Computed values

SrCoGe2O6 (C2/c), (001) surface, 10.5 Å film | DFT-PBEsol | net magnetic moment μ: 0.30 μ_B/atom
BaPdNiGa (R3m), (11-20) surface, 8.6 Å film | DFT-r2SCAN | density of states N(E) averaged over approximately EF ± 0.2 eV: 0.528 states/eV per atom
BFKO4P (Cc, #9), neutral missing F atom (V_F), 48-atom cell, from the pure elements | SevenNet-0 (machine-learned potential) | formation energy: 4.63 eV
gamma-O5Ti3, P incorporated on the O sublattice (P_O) (site 1 of 3), 1 in 20 | DFT-r2SCAN | density of states N(E) averaged over approximately EF ± 0.4 eV: 0.602 states/eV per atom
CaHf4Zn5(101) surface (P4/mmm, #123), 13.0 Å film | DFT-HSE06 | density of states N(E) averaged over approximately EF ± 0.2 eV: 0.457 states/eV per atom
GaNbPt6 (P4/mmm, #123) | DFT-PBEsol | density of states N(E) averaged over approximately EF ± 0.4 eV: 0.458 states/eV per atom
Y6As5Bi (C2/m), (010) surface, 12.4 Å film | DFT-HSE06 (remark: doubtful: it includes the strain energy of another functional's geometry) | specific surface energy: 1.47 J m⁻²
AlRu6Zr5 (C2/m, #12) | DFT-PBEsol | density of states N(E) averaged over approximately EF ± 0.4 eV: 0.300 states/eV per atom
RbSTl(11-20) surface (P3m1, #156), 4.3 Å film | DFT-HSE06 | specific surface energy: 0.17 J m⁻²
CoPt(101) surface (P4/nmm, #129), 10.0 Å film | DFT-r2SCAN | density of states N(E) averaged over approximately EF ± 0.2 eV: 0.867 states/eV per atom | spin polarisation of the electronic states near the Fermi level: -55.24 % | largest atomic spin magnetic moment: 2.180 Bohr magnetons
TiAgIn (C2/m), (100) surface, 7.1 Å film | DFT-r2SCAN (remark: doubtful) | spin polarisation of the electronic states near the Fermi level: 31.72 %
B2IrNi3 (C2/m, #12) | r²SCAN+rVV10 | density of states N(E) averaged over approximately EF ± 0.4 eV: 0.542 states/eV per atom
Co3Pd2 (P3m1), Ag substituting for Pd (site 2 of 4), 8.33% Ag | OFR2 | density of states N(E) averaged over approximately EF ± 0.4 eV: 0.930 states/eV per atom | spin polarisation of the electronic states near the Fermi level: -65.23 % | net magnetic moment of the simulation cell (spin only): 35.82 Bohr magnetons | largest atomic spin magnetic moment: 1.989 Bohr magnetons
AgAl (P4/nmm, #129) | DFT-HSE06 | computed band gap: 0.00 eV
Rh3CoGa4 (P4/mmm), (110) surface, 8.4 Å film | DFT-PBEsol | density of states N(E) averaged over approximately EF ± 0.2 eV: 0.512 states/eV per atom | spin polarisation of the electronic states near the Fermi level: -12.19 % | largest atomic spin magnetic moment: 0.199 Bohr magnetons
CuHfSi4Zr(001) surface (Cmcm, #63), 9.1 Å film | DFT-PBEsol | electron work function: 4.41 eV
ThCr2Si2-type Co2LaP2(101) surface, 3.5 Å film | DFT-PBEsol | specific surface energy: 1.57 J m⁻²
Al2Co2NiPt(110) surface (P4mm, #99), 7.9 Å film | vdW-DF2 (remark: doubtful: it includes the strain energy of another functional's geometry) | specific surface energy: 1.39 J m⁻²
Cs2AuCuSe2 (C2/m), (010) surface, 8.1 Å film | DFT-HSE06 | computed band gap: 1.16 eV
TaSnS2Se2 (P-3m1) | DFT-PBEsol | density of states N(E) averaged over approximately EF ± 0.4 eV: 0.299 states/eV per atom
CHf2Mg (R3m, #160) | DFT-r2SCAN | density of states N(E) averaged over approximately EF ± 0.2 eV: 0.590 states/eV per atom | average vF: 3.738 10⁵ m/s
As3Ga2In3P2 (Cm, #8), neutral In antisite on the Ga site (In_Ga) (next to 3 As and 1 P), 30-atom cell | DFT-HSE06 | mean outward relaxation of the nearest neighbours around the defect: 0.134 angstrom | displacement d_max of the most displaced host atom: 0.143 angstrom
YRhAu2 (I4/mmm), (100) surface, 8.0 Å film | DFT-PBEsol | computed band gap: 0.00 eV
CHf2Zn (P21/m, #11) | DFT-HSE06 | density of states N(E) averaged over approximately EF ± 0.4 eV: 0.323 states/eV per atom
NbMoCu2Al8 (P312), neutral Mo-on-Cu antisite (next to 9 Al and 3 Mo), 36-atom cell | DFT-PBEsol | density of states N(E) averaged over approximately EF ± 0.4 eV: 0.542 states/eV per atom
Ta4WC5 (C2/m), (100) surface, 18.0 Å film | vdW-DF3-opt2 (remark: doubtful: it includes the strain energy of another functional's geometry) | specific surface energy: 3.52 J m⁻²
Cl6KRb2Rh(11-20) surface (P-3m1, #164), 10.5 Å film | DFT-r2SCAN | ionization energy: 5.92 eV
CGeSi(100) surface (I-4m2, #119), 10.0 Å film | OFR2 | electron work function: 4.51 eV
CdMgO2(001) surface (Pmmn, #59), 12.8 Å film | DFT-HSE06 | average nearest-neighbor distance: 2.145 angstrom | separation of the film's two opposite outermost atomic planes: 11.00 angstrom | minimum interatomic distance: 2.081 angstrom
Br2Cs2ORb2 (I4/mmm, #139), neutral Cu at an interstitial site (Cu_i), 35-atom cell | DFT-r2SCAN | displacement d_max of the most displaced host atom: 1.116 angstrom
Mg3Rh2Sc3 (P-62m, #189), Lu incorporated on the Sc sublattice (Lu_Sc), 1 in 9 | DFT-r2SCAN | density of states N(E) averaged over approximately EF ± 0.4 eV: 0.684 states/eV per atom
LaAu2ZnAl2 (P-3m1), (11-20) surface, 6.6 Å film | DFT-HSE06 | electron work function: 4.03 eV